Simulation summary

PET-OMat-S (machine-learned potential) gives CuCs₅As₂ [R3̄m, #166] a shear modulus (Hill average) of 4.42 GPa, a Young's modulus (Hill average) of 11.96 GPa, an elastic constant C11 of 23.56 GPa, an elastic constant C12 of 12.35 GPa, an elastic constant C13 of 4.61 GPa and an elastic constant C33 of 32.25 GPa.
MACE-MPA-0 (machine-learned potential) gives AlGaTaTi [Pmmm, #47] a shear modulus (Hill average) of 66.10 GPa, a Young's modulus (Hill average) of 172.2 GPa, a Poisson's ratio (Hill average) of 0.302, a longitudinal speed of sound in a polycrystal of 5.266 km/s, a transverse speed of sound in a polycrystal of 2.802 km/s and an elastic Debye temperature of 369.5 K.
GGA-PBEsol gives Na₂KSbO₄ [I4̄2m, #121] a shear modulus (Hill average) of 16.60 GPa, a Young's modulus (Hill average) of 43.36 GPa, an elastic constant C11 of 92.30 GPa, an elastic constant C12 of 23.71 GPa and an elastic constant C13 of 29.05 GPa.
GGA-PBEsol predicts that MgAl2Se4 [I-42m] has a shear modulus (Hill average) of 17.96 GPa, a Young's modulus (Hill average) of 46.65 GPa, an elastic constant C11 of 59.30 GPa, an elastic constant C12 of 46.04 GPa and an elastic constant C13 of 24.76 GPa.
PET-OMat-S (machine-learned potential) gives MoWTaZr [Pm, #6] a shear modulus (Hill average) of 45.45 GPa, a Young's modulus (Hill average) of 125.8 GPa, a Poisson's ratio (Hill average) of 0.383, a longitudinal speed of sound in a polycrystal of 4.323 km/s, a transverse speed of sound in a polycrystal of 1.880 km/s and an elastic Debye temperature of 242.0 K.
SevenNet-l3i5 (machine-learned potential) gives Cu2ZnGeSeS3 [Cm] a shear modulus (Hill average) of 24.68 GPa, a Young's modulus (Hill average) of 65.91 GPa, a highest zone-centre vibration of the computed cell of 323.2 cm⁻¹, an energy of mixing from Cu2ZnGeSe4 and Cu2ZnGeS4 in the I-42m structure of 4.224 meV/atom, a Poisson's ratio (Hill average) of 0.336 and a longitudinal speed of sound in a polycrystal of 4.655 km/s.
PET-OMAD-S (machine-learned potential) predicts that Pb4Si3C [P3m1] has a shear modulus (Hill average) of 17.59 GPa, a Young's modulus (Hill average) of 47.17 GPa, an elastic constant C11 of 80.43 GPa, an elastic constant C12 of 33.79 GPa, an elastic constant C13 of 29.01 GPa and an elastic constant C33 of 102.6 GPa.
PET-OMat-S (machine-learned potential) predicts that PtNi₃Nb₂ [C2, #5] has a shear modulus (Hill average) of 77.61 GPa, a Young's modulus (Hill average) of 206.6 GPa, a highest zone-centre vibration of the computed cell of 261.7 cm⁻¹, an energy of mixing from NbPt2 and NbNi2 in the Immm structure of -5.462 meV/atom, a Poisson's ratio (Hill average) of 0.331 and a longitudinal speed of sound in a polycrystal of 5.277 km/s.
PET-MAD-S 1.6 (machine-learned potential) predicts that LaAu4Pd [F-43m] has a shear modulus (Hill average) of 25.18 GPa, a Young's modulus (Hill average) of 70.46 GPa, an elastic constant C11 of 144.7 GPa, an elastic constant C12 of 102.1 GPa, an elastic constant C44 of 28.17 GPa and a Poisson's ratio (Hill average) of 0.399.
MACE-MPA-0 (machine-learned potential) predicts that Sc₂YN [R3̄m, #166] has a shear modulus (Hill average) of 40.80 GPa, a Young's modulus (Hill average) of 104.4 GPa, an elastic constant C11 of 181.7 GPa, an elastic constant C12 of 56.92 GPa, an elastic constant C13 of 32.77 GPa and an elastic constant C33 of 123.1 GPa.
GGA-PBEsol gives HgCd₂S₂Se [Imm2, #44] a shear modulus (Hill average) of 16.30 GPa, a Young's modulus (Hill average) of 44.69 GPa, a Poisson's ratio (Hill average) of 0.371, a longitudinal speed of sound in a polycrystal of 3.623 km/s and a transverse speed of sound in a polycrystal of 1.642 km/s.
PET-MAD-S 1.6 (machine-learned potential) predicts that Al₃AgPtRu [Amm2, #38] has a shear modulus (Hill average) of 64.85 GPa, a Young's modulus (Hill average) of 170.7 GPa, a Poisson's ratio (Hill average) of 0.316, a longitudinal speed of sound in a polycrystal of 5.166 km/s, a transverse speed of sound in a polycrystal of 2.679 km/s and an elastic Debye temperature of 363.1 K.
PET-OMat-S+D3(BJ) (machine-learned potential) predicts that MgCd2Zn5S8 [P3m1] has a shear modulus (Hill average) of 25.00 GPa, a Young's modulus (Hill average) of 66.87 GPa, an elastic constant C11 of 101.3 GPa, an elastic constant C12 of 52.97 GPa, an elastic constant C13 of 45.24 GPa and an elastic constant C33 of 128.0 GPa.
PET-MAD-S 1.6 (machine-learned potential) gives MoTi₅Si₂ [P4̄m2, #115] a shear modulus (Hill average) of 70.86 GPa, a Young's modulus (Hill average) of 181.6 GPa, an elastic constant C11 of 219.7 GPa, an elastic constant C12 of 99.52 GPa, an elastic constant C13 of 82.26 GPa and an elastic constant C33 of 280.4 GPa.
PET-MAD-S 1.6 (machine-learned potential) gives AgRb₃I₂ [Immm, #71] a shear modulus (Hill average) of 4.79 GPa, a Young's modulus (Hill average) of 12.13 GPa, a Poisson's ratio (Hill average) of 0.266, a longitudinal speed of sound in a polycrystal of 2.088 km/s, a transverse speed of sound in a polycrystal of 1.179 km/s and an elastic Debye temperature of 106.3 K.
GGA-PBEsol gives Hf2N2S [Immm] a shear modulus (Hill average) of 69.74 GPa, a Young's modulus (Hill average) of 180.5 GPa, a Poisson's ratio (Hill average) of 0.294, a longitudinal speed of sound in a polycrystal of 5.285 km/s and a transverse speed of sound in a polycrystal of 2.855 km/s.
optB88-vdW gives ordered Ga₀.₂₅In₀.₇₅Sb₀.₇₅As₀.₂₅ [Pmm2, #25] a shear modulus (Hill average) of 19.87 GPa, a Young's modulus (Hill average) of 51.09 GPa, a Poisson's ratio (Hill average) of 0.286, a Vickers hardness (empirical estimate) of 3.000 GPa, a longitudinal speed of sound in a polycrystal of 3.538 km/s and a transverse speed of sound in a polycrystal of 1.938 km/s.
SevenNet-0 (machine-learned potential) predicts that Ta₄CO [C2/m, #12] has a shear modulus (Hill average) of 74.20 GPa, a Young's modulus (Hill average) of 202.6 GPa, a Poisson's ratio (Hill average) of 0.365, a longitudinal speed of sound in a polycrystal of 4.847 km/s, a transverse speed of sound in a polycrystal of 2.235 km/s and an elastic Debye temperature of 311.0 K.
PET-OMat-S (machine-learned potential) gives Sc₈SiC₅ [I4̄, #82] a shear modulus (Hill average) of 59.58 GPa, a Young's modulus (Hill average) of 148.3 GPa, a highest zone-centre vibration of the computed cell of 629.2 cm⁻¹, an energy of mixing from Sc4C3 and Sc4Si3 in the I-43d structure of 87.40 meV/atom, a Poisson's ratio (Hill average) of 0.244 and a longitudinal speed of sound in a polycrystal of 7.226 km/s.
MACE-MPA-0 (machine-learned potential) predicts that Ga4SnO8 [C2/m] has a shear modulus (Hill average) of 62.22 GPa, a Young's modulus (Hill average) of 162.1 GPa, a Poisson's ratio (Hill average) of 0.302, a longitudinal speed of sound in a polycrystal of 6.273 km/s, a transverse speed of sound in a polycrystal of 3.339 km/s and an elastic Debye temperature of 484.8 K.
PET-OMAD-S (machine-learned potential) gives AlPt₄Ge₃ [Pm, #6] a shear modulus (Hill average) of 53.77 GPa, a Young's modulus (Hill average) of 144.9 GPa, a highest zone-centre vibration of the computed cell of 341.6 cm⁻¹, a Poisson's ratio (Hill average) of 0.347, a longitudinal speed of sound in a polycrystal of 4.148 km/s and a transverse speed of sound in a polycrystal of 2.007 km/s.
PET-OMat-S (machine-learned potential) gives Ni₁₀MoCr [I4/mmm, #139] a shear modulus (Hill average) of 88.89 GPa, a Young's modulus (Hill average) of 232.9 GPa, a highest zone-centre vibration of the computed cell of 281.8 cm⁻¹, an energy of mixing from CrNi5 and MoNi5 in the P4/mmm structure of -7.985 meV/atom, a Poisson's ratio (Hill average) of 0.310 and a longitudinal speed of sound in a polycrystal of 5.964 km/s.
PET-OMAD-S (machine-learned potential) gives ZnCuMo [P4mm, #99] a shear modulus (Hill average) of 32.33 GPa, a Young's modulus (Hill average) of 90.81 GPa, an elastic constant C11 of 255.4 GPa, an elastic constant C12 of 127.0 GPa, an elastic constant C13 of 123.4 GPa and an elastic constant C33 of 186.4 GPa.
GGA-PBEsol predicts that RbCdLaF6 [P312] has a shear modulus (Hill average) of 8.86 GPa, a Young's modulus (Hill average) of 23.48 GPa, an elastic constant C11 of 50.24 GPa, an elastic constant C12 of 31.40 GPa and an elastic constant C13 of 15.78 GPa.